4H-silicon carbide, Al_Si-C_Si associate, 4H polytype, charge 0, spin 1/2, on the quasi-cubic site of Si and the quasi-cubic site of Si, about C1 symmetry, nucleus: C with 4 Si at 1.88 to 1.90 Å, 2.99 Å from the atom with the most spin by HSE → A(¹³C) principal value (smallest in magnitude) 0.31 MHz, ¹³C hyperfine tensor eigenvalue with the second-largest absolute value 0.39 MHz, A(¹³C) principal value (largest in magnitude) 27.8 MHz, core-polarization contribution to the ¹³C isotropic hyperfine coupling constant -10.4 MHz